Simulation summary

[r2SCAN] LiCuO2 (space group C2/m): ΔEf = -1.3 eV/atom